Calculated properties

trigonal Ti2MgCN2 [P-3m1]; DFT-r2SCAN; bulk elastic modulus: 229 GPa
monoclinic AlInCo2O6 [P21/c]; r2SCAN+U; calculated VBM–CBM gap: 2.49 eV